[r²SCAN+rVV10] MnTl3Sb2Te6 (C2/m, No. 12): magnetic moment = 0.35 μB per atom